DFT results

At the DFT (r2SCAN) level, SnAl2Au6 (space group #12) shows a real part ε1 of the complex permittivity for 633 nm light of -18 and an imaginary part of the dielectric function at 633 nm of 17.

According to DFT (r2SCAN), Sn2Mg5Ge2 (space group #64) has a real part ε1 of the complex permittivity for 633 nm light of -2.4 and an imaginary part of the dielectric function at 633 nm of 36.

At the DFT (r2SCAN) level, ZnMn2Cr (space group #123) shows a real part ε1 of the complex permittivity for 633 nm light of -0.13 and an imaginary part of the dielectric function at 633 nm of 14.

According to DFT (r2SCAN), Zn3CrHf4 (space group #123) has a real part ε1 of the complex permittivity for 633 nm light of 7.6 and an imaginary part of the dielectric function at 633 nm of 24.

At the DFT (r2SCAN) level, HoLi3Sb2 (space group #164) shows a real part ε1 of the complex permittivity for 633 nm light of 13 and an imaginary part of the dielectric function at 633 nm of 16.

At the DFT (r2SCAN) level, Ru6GaAl5 (space group Immm) shows a real part ε1 of the complex permittivity for 633 nm light of -4.0 and an imaginary part of the dielectric function at 633 nm of 2.8.

At the DFT (r2SCAN) level, InY2La (space group #44) shows a real part ε1 of the complex permittivity for 633 nm light of -2.2 and an imaginary part of the dielectric function at 633 nm of 22.

According to DFT (r2SCAN), Ga3In3PtGe2 (space group #189) has a real part ε1 of the complex permittivity for 633 nm light of -25 and an imaginary part of the dielectric function at 633 nm of 35.